Calculated properties

Formula; Space group; System; Theory; Surface energy per unit area [J m⁻²]
cubic AgAl3; Pm-3m, no. 221; (211) surface plane; DFT-r2SCAN; 0.82
tetragonal MgAl2Te4; I-4, no. 82; (100) surface plane; DFT-r2SCAN; 0.45
cubic TiMnFeSi; F-43m, no. 216; (331) surface plane; DFT-r2SCAN; 2.03
rhombohedral Hf6Al7; R-3m, no. 166; (01-12) surface plane; DFT-r2SCAN; 2.02